First-principles data

Crystal & Case & Method & Remark & Result \\
\hline
dissociation of adsorbed H2O into adsorbed OH and H on Pt(111) & - & rev-vdW-DF2 & not checked against measurements & reaction energy with each species adsorbed separately 0.59 eV \\
reaction Ni(EtCp)* → Ni* + (EtCp)* on Al/Ni-terminated NiAl(110) & - & optB88-vdW//rev-vdW-DF2 & this method puts whole depositions too far uphill & reaction energy with each species adsorbed separately 1.55 eV \\
surface step H2O* + I* ⟶ HI* + OH* on NbSi2(10-12) terminated by Si & - & optB88-vdW//rev-vdW-DF2 & not checked against measurements & reaction energy with each species adsorbed separately 0.49 eV \\
Si(110) with one F on each top Si atom & etch step (*Si)SiF3 + F(g) → *Si• + SiF4(g) (F• breaking the last Si-Si back bond; once the site has reacted with 2 F2), 1.25 nm² cell & RPBE//r2SCAN+rVV10 & not checked against measurements & ΔE (separated reactants → separated products) -6.58 eV; reaction energy from the separated reactants to the adsorbed products, before desorption -6.07 eV; energy change on desorption of the gaseous product -0.51 eV \\
CN(ads) → C(ads) + N(ads) over Si-terminated NiSi2 (111) & - & r2SCAN+rVV10//rev-vdW-DF2 & not checked against measurements & reaction energy with each species adsorbed separately 2.58 eV \\
surface reaction MoCl3_ads → MoCl2_ads + Cl_ads on tetragonal MoSi2(110) terminated by both Mo and Si atoms & - & rev-vdW-DF2 & this method puts whole depositions too far uphill & reaction energy with each species adsorbed separately -0.01 eV \\
reaction IrCp(CO)* → Ir(CO)* + (Cp)* on Ir(111) & - & optB88-vdW//rev-vdW-DF2 & this method puts whole depositions too far uphill & reaction energy with each species adsorbed separately 0.15 eV \\
amorphous SiO2 with 4.1 OH per nm² & reaction [C4H10O3P]* + Ru(tmm)(CO)3 → [C4H10O3P]Ru(tmm)(CO)2* + CO (Ru(tmm)(CO)3 = tricarbonyl(trimethylenemethane)ruthenium) at a full inhibitor layer of butylphosphonic acid (bound by BuPO3H2 + OH* → PC4H10O3* + H2O; 3.4 per nm²), 1.45 nm² cell & ωB97M-V//r2SCAN+rVV10 & not checked against measurements; one patch of a glass that a learned potential made; the slab has a lower form & energy change of reaction from isolated reactants to adsorbed products 0.18 eV; reaction energy between isolated reactants and isolated products 0.49 eV \\
hydroxylated HfO2 (monoclinic) (-111), 2.3 terminal + 2.3 bridging OH/nm^2 & reaction O-Hf(NEtMe)3* + O3 → O-Hf(NEtMe)2(NMeCHMe-OOOH)* (oxidant's insertion; following O-H* + Hf(NEtMe)4 → O-Hf(NEtMe)3* + HNEtMe; the grafted Hf is bonded to two O of the surface), 1.31 nm² cell & HSE06-D3(BJ)//r2SCAN+rVV10 & not checked against measurements & reaction energy with the separated reactants as the zero of energy, to the product -2.60 eV; reaction energy relative to the separated reactants, product at the best site found -2.92 eV \\
amorphous Al2O3 surface bearing 7.2 OH groups per nm² & reaction O-H* + SiMe3(OMe) → O-SiMe3* + MeOH (SiMe3(OMe) = methoxytrimethylsilane), 1.11 nm² cell & rev-vdW-DF2//r2SCAN+rVV10 & not checked against measurements; one patch of a glass that a learned potential made; the slab has a lower form & energy change of reaction from isolated reactants to adsorbed products -0.44 eV; reaction energy between isolated reactants and isolated products 0.26 eV; reaction energy from the separated reactants to the separated products, with the surface annealed 0.17 eV; gaseous product desorption energy 0.70 eV \\
reaction Ni(iPr-amd)* → Ni(CH3CH(CH3)NC(CH2)NCH(CH3)CH3)* + H* on Ni/Si-terminated NiSi(111) & iPr-amd: N,N'-diisopropylacetamidinate & rev-vdW-DF2 & this method puts whole depositions too far uphill & reaction energy with each species adsorbed separately 0.13 eV \\
amorphous Si3N4, surface groups: 4.3 NH2/nm² + 4.3 NH/nm² & reaction [C5H7O2]* + RuCpEt(CO)2 → [C5H7O2]Ru(C5H5)Et(CO)* + CO (RuCpEt(CO)2 = dicarbonyl(cyclopentadienyl)(ethyl)ruthenium) at a full inhibitor layer of acetylacetone (enol) (bound by Hacac + NH2* → C5H7O2* + NH3; 3.4 per nm²), 1.16 nm² cell & rev-vdW-DF2//r2SCAN+rVV10 & not checked against measurements; its edge-sharing tetrahedra may be unusually reactive; one patch of a glass that a learned potential made; the slab has a lower form & energy change of reaction from isolated reactants to adsorbed products 1.22 eV; reaction energy between isolated reactants and isolated products 1.22 eV \\
clean C54-TiSi2(001) surface & reaction MoO2Cl2 → MoO2Cl* + Cl* at a full inhibitor layer of (dimethylamino)trimethylsilane (bound by SiMe3(NMe2) → SiC3H9* + C2H6N*; 1.3 per nm²), less one molecule per cell,, 1.57 nm² cell & r2SCAN+rVV10 & not checked against measurements; the slab has a lower form & energy change of reaction from isolated reactants to adsorbed products -5.14 eV \\
splitting of chemisorbed NH3 into adsorbed NH2 and a hydrogen adatom on Si-terminated CoSi2(111) & - & rev-vdW-DF2 & not checked against measurements & reaction energy with each species adsorbed separately -0.34 eV \\
AlH3Cl* + TaCl4* -> TaHCl4* + AlH2Cl* on Al-terminated Al3Ta (110) & - & optB88-vdW//rev-vdW-DF2 & this method puts whole depositions too far uphill; the program warned about an electronic state & reaction energy with each species adsorbed separately 0.18 eV \\
H-covered Ru(0001) (1 ML, fcc sites) & reaction BuSH → SBu* + H* (by S-H scission; BuSH = butanethiol), 1.01 nm² cell & rev-vdW-DF2//r2SCAN+rVV10 & not checked against measurements & energy change of reaction from isolated reactants to adsorbed products 0.22 eV \\
reaction AlH(Cp)* → AlH* + (Cp)* on Al/Sc-terminated Al3Sc(111) & - & rev-vdW-DF2 & this method puts whole depositions too far uphill & reaction energy with each species adsorbed separately -0.47 eV \\
cleavage of the bond to H in SiHN(C(CH3)(NCH(CH3)2))(CH(CH3)2)* yielding SiN(C(CH3)(NCH(CH3)2))(CH(CH3)2)* and one H adatom on the Ni-terminated δ-Ni2Si(100) slab (bulk axes b < a < c) & - & r2SCAN+rVV10//rev-vdW-DF2 & not checked against measurements; the surface itself rearranges & reaction energy with each species adsorbed separately 0.17 eV \\
amorphous Si2N2O with 1.7 NH2, 3.4 OH and 3.4 NH per nm² & etch step (*NH)(*O)SiF2 + HCl(g) → (*O)SiClF2···*NH2 (HCl adding across the Si-N back bond; once the site has reacted with 1 HF), at the Si that starts bonded to F at 1.58, F at 1.60, O at 1.62 and N at 1.68 Å, 1.18 nm² cell & HSE06-D3(BJ)//r2SCAN+rVV10 & not checked against measurements; its edge-sharing tetrahedra may be unusually reactive; one patch of a glass that a learned potential made; one site of one small amorphous model; other bonds change too; the surface is metastable, as it has a lower form & product energy minus the sum of the isolated reactant energies -0.35 eV \\
surface dissociation step C2H2* + * → CHC* + H* on Al/Co-terminated CoAl(110) & - & optB88-vdW//rev-vdW-DF2 & not checked against measurements & reaction energy with each species adsorbed separately 0.25 eV \\
decomposition CH2C(O)CHC(CH2)O* → CH2CCHC(CH2)O* + O* over Si-terminated PtSi(011), indexed with b < a < c & - & rev-vdW-DF2 & not checked against measurements; the surface itself rearranges & reaction energy with each species adsorbed separately 0.52 eV \\
the reaction CH3* → CH2* + H* on Ni(111) & - & rev-vdW-DF2 & not checked against measurements & reaction energy with each species adsorbed separately 0.02 eV \\
reaction cyclo[C(CH2CH3)CH2CH2CHCH]* → EtCpH* + H* on Rh(211) & EtCpH: 1-ethylcyclopentadiene & optB88-vdW//rev-vdW-DF2 & not checked against measurements & reaction energy with each species adsorbed separately -0.45 eV \\
a-MoO3 surface (4.1 OH nm⁻²) representing the native oxide of molybdenum & reaction OH* + H2 → H* + H2O, 1.46 nm² cell & r2SCAN+rVV10 & not checked against measurements; one patch of a glass that a learned potential made; other bonds change too & reaction energy between isolated reactants and isolated products 1.93 eV; gaseous product desorption energy 0.90 eV \\